{"compound": "bcc In", "method": "LDA", "density of states within about 0.4 eV of the Fermi energy [states/eV per atom]": 0.481}
{"compound": "θ-Al2Cu", "system": "zinc substitutional on aluminum (Zn_Al), site fraction 1/16", "method": "GGA-PBE", "density of states within about 0.4 eV of the Fermi energy [states/eV per atom]": 0.360}
{"compound": "Hg2MnReO6", "space_group": "Fm-3m, #225", "method": "optB88-vdW", "remark": "not the ground state", "density of states within about 0.4 eV of the Fermi energy [states/eV per atom]": 0.407, "spin polarisation near the Fermi level [%]": 32.44, "maximum local spin moment [μ_B]": 3.679}
{"compound": "AuInSn2", "space_group": "P4mm, #99", "system": "silver substitutional on gold (Ag_Au), 25% Ag substitution", "method": "RPBE", "remark": "doubtful", "density of states within about 0.4 eV of the Fermi energy [states/eV per atom]": 0.411}
{"compound": "FeAl2B6", "space_group": "R-3m, #166", "system": "germanium substitutional on aluminum (Ge_Al), 25% Ge substitution", "method": "revTPSS", "density of states within about 0.4 eV of the Fermi energy [states/eV per atom]": 0.224, "spin polarisation near the Fermi level [%]": 21.64, "net μ_spin per cell [μ_B]": 3.033, "maximum local spin moment [μ_B]": 1.834}
{"compound": "InAlCO", "space_group": "P3m1, #156", "system": "tin substitutional on indium (Sn_In), site fraction 1/9", "method": "LDA", "remark": "doubtful", "density of states within about 0.4 eV of the Fermi energy [states/eV per atom]": 0.084}
{"compound": "C15b Laves phase CaMgNi4", "method": "GGA-PBEsol", "density of states within about 0.4 eV of the Fermi energy [states/eV per atom]": 0.903}
{"compound": "Ta3AlC2 MAX phase", "system": "tungsten substitutional on tantalum (W_Ta) (6-fold site), 16.7% W substitution", "method": "r²SCAN", "density of states within about 0.4 eV of the Fermi energy [states/eV per atom]": 0.295}
{"compound": "MoRe3S4Te4", "space_group": "R3m, #160", "system": "antimony substitutional on tellurium (Sb_Te) (next to 3 Re), site fraction 1/8", "method": "r²SCAN", "remark": "doubtful: the average over energy may be far from the value at the Fermi level itself, and can even change the other way", "density of states within about 0.4 eV of the Fermi energy [states/eV per atom]": 0.253}
{"compound": "HfWN2", "space_group": "P-6m2, #187", "method": "r2SCAN+SOC", "density of states within about 0.4 eV of the Fermi energy [states/eV per atom]": 0.145}
{"compound": "Mg4InSb", "space_group": "R-3m, #166", "system": "neutral interstitial nitrogen (N_i), supercell of 24 atoms", "method": "r²SCAN", "density of states within about 0.4 eV of the Fermi energy [states/eV per atom]": 0.188}
{"compound": "HfZrW4", "space_group": "F-43m", "system": "Nb substituting for W, 1 in 16", "method": "GGA-PBEsol", "density of states within about 0.4 eV of the Fermi energy [states/eV per atom]": 0.517}
{"compound": "CuCr2S4", "space_group": "I41/amd, #141", "system": "neutral copper vacancy defect (Vac_Cu), supercell of 28 atoms", "method": "GGA-PBEsol", "density of states within about 0.4 eV of the Fermi energy [states/eV per atom]": 0.451, "spin polarisation near the Fermi level [%]": 78.79, "net μ_spin per cell [μ_B]": 19.19, "maximum local spin moment [μ_B]": 2.695}
{"compound": "ZrN", "space_group": "P63/mmc, #194", "system": "neutral interstitial oxygen (O_i), supercell of 36 atoms", "method": "r²SCAN", "density of states within about 0.4 eV of the Fermi energy [states/eV per atom]": 0.241}
{"compound": "Mo6AlSi", "space_group": "Pm-3, #200", "method": "GGA-PBE", "density of states within about 0.4 eV of the Fermi energy [states/eV per atom]": 0.482}
{"compound": "InGaNAs", "space_group": "R3m, #160", "system": "neutral interstitial nitrogen (N_i), biaxially strained by -1% in the (0001) plane (ordered-cell indices), supercell of 28 atoms", "method": "GGA-PBE", "density of states within about 0.4 eV of the Fermi energy [states/eV per atom]": 0.166}
{"compound": "CsRbSb2O6", "space_group": "Fm-3m, #225", "method": "GGA-PBEsol", "remark": "doubtful", "density of states within about 0.4 eV of the Fermi energy [states/eV per atom]": 0.183}
{"compound": "PdNiAs", "space_group": "P31m, #157", "method": "GGA-PBE", "density of states within about 0.4 eV of the Fermi energy [states/eV per atom]": 0.590}
{"compound": "Pt5InP", "space_group": "P4/mmm, #123", "system": "aluminum substitutional on indium (Al_In), site fraction 1/4", "method": "GGA-PBEsol", "density of states within about 0.4 eV of the Fermi energy [states/eV per atom]": 0.256}
{"compound": "Ti4HfCN4", "space_group": "R3m, #160", "system": "selenium substitutional on nitrogen (Se_N) (site 2 of 4), 8.33% Se substitution", "method": "rev-vdW-DF2", "density of states within about 0.4 eV of the Fermi energy [states/eV per atom]": 0.395}
{"compound": "YB6", "space_group": "Pm-3m", "system": "neutral B vacancy, 28-atom cell", "method": "WC", "density of states within about 0.4 eV of the Fermi energy [states/eV per atom]": 0.153}
{"compound": "Mo2Ta2CN3", "space_group": "P3m1, #156", "system": "neutral molybdenum-on-tantalum antisite (Mo_Ta) (next to 6 N), supercell of 32 atoms", "method": "GGA-PBE", "density of states within about 0.4 eV of the Fermi energy [states/eV per atom]": 0.319}
{"compound": "TaMoS3Se", "space_group": "P3m1, #156", "method": "vdW-DF-C09", "density of states within about 0.4 eV of the Fermi energy [states/eV per atom]": 0.353}
{"compound": "beta-W-type Nb3In", "system": "neutral indium-on-niobium antisite (In_Nb), supercell of 32 atoms", "method": "GGA-PBEsol", "density of states within about 0.4 eV of the Fermi energy [states/eV per atom]": 1.049}